DFT results

## Hacac adsorbed on Ru(0001), Hacac: acetylacetone (enol)
rev-vdW-DF2 results
shortest interfacial C–Ru bond, adsorbate C to surface Ru: 2.19 Å
shortest interfacial O–Ru bond, adsorbate O to surface Ru: 2.05 Å
longest C-C bond length in the adsorbate: 1.52 Å
maximum C-O bond length within the adsorbate: 1.43 Å